DFT results

We ran rev-vdW-DF2//r2SCAN+rVV10 on the etch step (*O)SiF2(CH3) + HCl(g) → *OH + SiClF2(CH3)(g) (HCl breaking the last Si-O back bond) on α-cristobalite SiO₂(101) surface with 4.9 single silanols/nm² (1.63 nm² surface cell) (remark: not checked against measurements) and found that its adsorption energy E_ads before reaction (negative = exothermic) is -0.33 eV, its relative energy of the separated products (separated reactants = 0) is 0.42 eV, its reaction energy before product desorption (relative to isolated reactants) is 0.10 eV and its desorption energy of the gas-phase product is 0.32 eV.